- BaThRbCsS4 (space group P2/m, no. 10): HSE06 lowest optical phonon at the zone centre (negative if imaginary) 43.70 cm⁻¹
- lanthanum yttrium iron silicide (La2YFe3Si6) (space group C2/m, no. 12): r2SCAN lowest optical phonon at the zone centre (negative if imaginary) 103.3 cm⁻¹